{"compound": "surface reaction Al(C₂H₅)₃* → Al(C₂H₅)₂* + C₂H₅* on NiAl(110) (Al/Ni termination) precovered with 1.2 iPr-dad/nm²", "system": "1.64 nm² cell, iPr-dad: 1,4-diisopropyl-1,4-diazabutadiene", "method": "rev-vdW-DF2", "remark": "this method missed its lab check on clean surfaces' barriers; no saddle, and the path may rise further", "maximum energy along the proposed reaction path, relative to the adsorbed reactant [eV]": 0.13, "maximum energy along the proposed reaction path, relative to the gas-phase reactant [eV]": -1.06}